Simulation summary

- PtAu3 in #12, under biaxial strain of +2.4% in the (001) plane, other dimensions fixed: HISS+SOC (remark: doubtful: the average over energy may be far from the value at the Fermi level itself, and can even change the other way) density of states within about 0.2 eV of the Fermi level 0.289 states/eV per atom
- ordered InSb0.75As0.25 in #156: DFT-r2SCAN (remark: metallic, and in good metals electrons carry most of the heat; the lattice part leaves out scattering by electrons, so may be too high) lowest optical phonon at the zone centre (negative if imaginary) 29.41 cm⁻¹, mean lattice thermal conductivity at 300 K 10.35 W/(m K), lattice thermal conductivity across the c axis at 300 K 10.78 W/(m K), lattice thermal conductivity along the c axis at 300 K 9.494 W/(m K), mean lattice thermal conductivity at 300 K with a single isotope of each element 10.38 W/(m K)
- Sr2K2NiO2S2 in #139: r2SCAN+rVV10 density of states within about 0.2 eV of the Fermi level 0.122 states/eV per atom, spin polarisation near the Fermi level -61.02 %, largest spin moment on one atom 1.598 μB
- Sr4Te3 in #166, P = 1.5 GPa: DFT-PBEsol (remark: without LO-TO splitting) highest zone-center phonon frequency 157 cm⁻¹
- VNbC2 in R-3m: DFT-PBEsol resistivity from phonons at 300 K (in the basal plane) 30.99 μΩ cm, resistivity from phonons at 300 K (along c) 32.86 μΩ cm, electron-phonon coupling constant λ 0.780, electrons' mean free path at 300 K 3.247 nm
- Zr2PdN in #166: DFT-PBEsol resistivity times mean free path, ρλ (in the basal plane) 10.12 10⁻¹⁶ Ω m², Poisson's ratio (Hill average) 0.352, longitudinal speed of sound in a polycrystal 5.534 km/s, transverse speed of sound in a polycrystal 2.643 km/s, elastic Debye temperature 356.0 K
- LaCu2Pt3 in #65: DFT-HSE06 calculated band gap 0.00 eV
- SrCaNI in P-3m1: AM05 formation energy -1.36 eV per atom